Relaxed structures from a DFT study of these cases:
- HfCl4 adsorbed on a full inhibitor layer of aniline (bound by aniline → C6H6N* + ½ H2; 3.5 per nm²) on W(110), with half a layer of O in threefold hollows (2×1)
- the reaction HfCl4 → HfCl3* + Cl* at a full inhibitor layer of aniline (bound by aniline → C6H6N* + ½ H2; 3.5 per nm²) on W(110), with half a layer of O in threefold hollows (2×1)
- the reaction [C6H6N]* + HfCl4 → Cl* + [C6H6N]HfCl3 at a full inhibitor layer of aniline (bound by aniline → C6H6N* + ½ H2; 3.5 per nm²) on W(110), with half a layer of O in threefold hollows (2×1)
- HfCl4 adsorbed on a full inhibitor layer of aniline (bound by aniline → C6H6N* + ½ H2; 3.5 per nm²), less one molecule per cell, on W(110), with half a layer of O in threefold hollows (2×1)
- the reaction [C6H6N]* + HfCl4 → Cl* + [C6H6N]HfCl3* at a full inhibitor layer of aniline (bound by aniline → C6H6N* + ½ H2; 3.5 per nm²), less one molecule per cell, on W(110), with half a layer of O in threefold hollows (2×1)
- the reaction HfCl4 → HfCl3* + Cl* at a full inhibitor layer of aniline (bound by aniline → C6H6N* + ½ H2; 3.5 per nm²), less one molecule per cell, on W(110), with half a layer of O in threefold hollows (2×1)

They can include metastable forms and reference structures, such as a clean host or a free molecule. Learned potentials proposed many of the starting structures, and made any amorphous part.

A slab (C24ClH24N4O12W96), relaxed in r2SCAN+rVV10 with the first 48 atoms held:
161
Lattice="13.7798 0 0 -3.9889 12.308 0 0 0 27.5" pbc="T T F"
W 4.714 0.513 6
W 11.604 0.513 6
W 0.363 1.538 6
W 7.253 1.538 6
W 2.901 2.564 6
W 9.791 2.564 6
W 5.439 3.59 6
W 12.329 3.59 6
W 1.088 4.615 6
W 7.978 4.615 6
W 3.626 5.641 6
W 10.516 5.641 6
W -0.725 6.667 6
W 6.165 6.667 6
W 1.813 7.692 6
W 8.703 7.692 6
W -2.538 8.718 6
W 4.351 8.718 6
W 0 9.744 6
W 6.89 9.744 6
W 2.538 10.77 6
W 9.428 10.77 6
W -1.813 11.795 6
W 5.077 11.795 6
W 0 0 8.235
W 6.89 0 8.235
W 2.538 1.026 8.235
W 9.428 1.026 8.235
W 5.077 2.051 8.235
W 11.967 2.051 8.235
W 0.725 3.077 8.235
W 7.615 3.077 8.235
W 3.264 4.103 8.235
W 10.154 4.103 8.235
W -1.088 5.128 8.235
W 5.802 5.128 8.235
W 1.45 6.154 8.235
W 8.34 6.154 8.235
W 3.989 7.18 8.235
W 10.879 7.18 8.235
W -0.363 8.205 8.235
W 6.527 8.205 8.235
W 2.176 9.231 8.235
W 9.066 9.231 8.235
W -2.176 10.257 8.235
W 4.714 10.257 8.235
W 0.363 11.282 8.235
W 7.253 11.282 8.235
W -0.738 6.664 10.437
W -2.554 8.725 10.447
W 4.713 0.506 10.467
W 11.601 0.516 10.472
W 0.349 1.528 10.491
W 7.25 1.538 10.496
W 2.869 2.56 10.453
W 9.776 2.574 10.457
W 5.422 3.598 10.481
W 12.32 3.597 10.493
W 1.09 4.612 10.469
W 7.972 4.631 10.472
W 3.614 5.632 10.489
W 10.502 5.65 10.512
W 6.143 6.668 10.468
W 1.816 7.694 10.484
W 8.68 7.707 10.499
W 4.351 8.723 10.475
W -0.013 9.736 10.478
W 6.879 9.734 10.495
W 2.518 10.772 10.462
W 9.402 10.774 10.456
W -1.83 11.795 10.489
W 5.063 11.807 10.497
W 4.931 2.152 12.595
W 11.853 2.174 12.626
W 1.342 6.269 12.622
W -0.471 8.266 12.631
W -2.288 10.324 12.64
W 4.591 10.378 12.621
W 2.548 0.995 12.679
W 9.449 1.037 12.698
W 7.627 3.05 12.707
W 10.1 4.119 12.715
W -1.032 5.144 12.685
W 5.783 5.104 12.678
W 8.179 6.214 12.696
W 10.922 7.17 12.692
W 2.199 9.218 12.693
W 9.087 9.204 12.681
W 7.292 11.267 12.747
W 9.698 12.306 12.745
W 6.799 0.016 12.778
W 0.762 3.061 12.751
W 3.161 4.107 12.755
W 4.024 7.17 12.753
W 6.442 8.204 12.765
W 0.413 11.272 12.759
O 5.978 3.381 13.83
O 0.959 1.311 13.878
O 7.861 1.377 13.91
O -0.908 3.424 13.874
O 4.218 5.425 13.894
O 11.16 5.502 13.852
O 2.334 7.518 13.868
O 9.312 7.537 13.857
O 0.544 9.485 13.855
O 7.494 9.524 13.887
O -1.267 11.607 13.863
O 5.627 11.632 13.869
N 1.913 3.84 14.485
N 5.137 8.011 14.465
N 1.545 12.046 14.5
N 8.427 12.082 14.47
Cl 8.646 4.492 14.671
H 4.961 0.512 14.841
H 11.832 0.557 14.769
H 1.335 4.613 14.816
H 4.542 8.791 14.761
H -2.929 11.263 15.347
H 4.397 3.308 15.401
H 4.005 11.384 15.385
H 7.594 7.586 15.513
C 2.274 3.044 15.625
C 1.876 11.24 15.638
C 8.723 11.311 15.641
C 5.469 7.286 15.663
C 3.61 2.8 15.943
C 3.2 10.928 15.948
C 10.021 10.903 15.94
H 3.409 6.892 16.107
C 6.79 7.124 16.071
H 0.231 2.68 16.158
H -0.176 11.003 16.201
H 6.666 11.261 16.241
C 1.267 2.487 16.414
C 4.433 6.755 16.436
C 0.85 10.752 16.448
C 7.674 10.945 16.488
C 3.932 1.957 17.004
C 3.488 10.09 17.022
C 10.256 10.088 17.044
H 4.974 1.776 17.243
C 7.072 6.402 17.228
H -2.51 9.768 17.259
H 4.521 9.846 17.25
C 1.594 1.653 17.473
H 8.105 6.279 17.534
C 1.145 9.928 17.523
C 4.723 6.041 17.587
C 7.919 10.148 17.594
C 2.926 1.367 17.76
C 2.463 9.576 17.804
C 9.21 9.7 17.868
C 6.046 5.852 17.982
H 0.803 1.201 18.06
H 0.339 9.541 18.136
H 3.914 5.612 18.168
H 7.096 9.85 18.234
H 3.178 0.7 18.575
H 2.689 8.915 18.631
H 9.393 9.061 18.723
H 6.27 5.282 18.876
